Formula; System; Functional; Remark; ¹⁷O QCC (C_Q) [MHz]; Quadrupolar asymmetry
amorphous InGaZnO4 (cooled at 270 K/ps); "O atom (bonded to 1 In and 2 Ga; 3.00 Å from the defect) at an O vacancy (charge +2; the missing O was bonded to 2 In and 1 Ga; nearest metals Ga at 1.9 Å, In at 2.4 Å, In at 2.6 Å, Ga at 3.5 Å and Ga at 3.5 Å)"; r²SCAN; "such values missed their lab check; a learned potential made the glass"; 6.32; 0.40